Calculated properties

Compound	Space group	Case	experimental value	Theory	Result
AuSn2	No. 58	+3% biaxial strain in the (010) plane	unstrained AuSn2 (ε, orthorhombic, Pbca): density = 10.07 g/cm³	r²SCAN	length of lattice vector a 5.606 Å; lattice parameter b 6.714 Å; c lattice constant 4.125 Å; theoretical density 9.291 g/cm3; mean nearest-neighbour distance 2.748 Å; shortest Au nearest-neighbour distance 2.748 Å
BaSr3Sb2O	No. 107	-	-	HSE	length of lattice vector a 5.010 Å; c lattice constant 17.85 Å; theoretical density 4.891 g/cm3; mean nearest-neighbour distance 2.914 Å; mean nearest-neighbor distance dNN(Sr) 2.533 Å
ZrS2	No. 166	-1.5% biaxial strain in the (0001) plane	unstrained ZrS2 (phase not stated): density = 3.87 g/cm³ (hexagonal)	r2SCAN+D3(BJ)	length of lattice vector a 3.619 Å; c lattice constant 18.04 Å; theoretical density 3.783 g/cm3; mean nearest-neighbour distance 2.551 Å; shortest S nearest-neighbour distance 2.551 Å; distance from sulfur to the furthest atom in its first coordination sphere 2.551 Å
AgAl5	No. 10	-	-	r²SCAN	length of lattice vector a 4.845 Å; lattice parameter b 2.852 Å; c lattice constant 7.026 Å; theoretical density 4.152 g/cm3; mean nearest-neighbour distance 2.802 Å; conventional unit-cell parameter β 90.31 deg
ReRh2	No. 63	at 2.5 GPa	-	r²SCAN	length of lattice vector a 2.696 Å; lattice parameter b 14.16 Å; c lattice constant 4.331 Å; theoretical density 15.75 g/cm3; mean nearest-neighbour distance 2.656 Å; shortest Rh nearest-neighbour distance 2.640 Å
ScIn3AlN5	No. 160	+3% uniaxial strain along [1-100]	-	HSE	length of lattice vector a 3.489 Å; c lattice constant 41.86 Å; theoretical density 5.611 g/cm3; mean nearest-neighbour distance 2.063 Å; shortest Al nearest-neighbour distance 1.875 Å; distance from aluminum to the furthest atom in its first coordination sphere 2.113 Å
ordered ZnS0.75Se0.25	No. 8	-	-	r²SCAN	length of lattice vector a 14.31 Å; lattice parameter b 3.855 Å; c lattice constant 6.674 Å; theoretical density 4.454 g/cm3; mean nearest-neighbour distance 2.348 Å; conventional unit-cell parameter β 117.8 deg
SrCu2O2	No. 141	-	a = 5.48 Å (single crystal, X-ray diffraction), density = 5.51 g/cm³ (single crystal, direct density measurement)	r²SCAN	length of lattice vector a 5.458 Å; c lattice constant 9.843 Å; theoretical density 5.589 g/cm3; mean nearest-neighbour distance 1.964 Å; shortest Cu nearest-neighbour distance 1.841 Å; distance from copper to the furthest atom in its first coordination sphere 1.841 Å